First-principles data

Task: estimate the SevenNet-l3i5 (machine-learned potential) result for NaScZr2O6 (I-42m) (remark: without LO-TO splitting).
Answer: ω_max(Γ) 804 cm⁻¹

Q: What does PET-OMat-S (machine-learned potential) give for CdZnW2O8 (P2) (remark: without LO-TO splitting)?
A: The ω_max(Γ) is 837 cm⁻¹.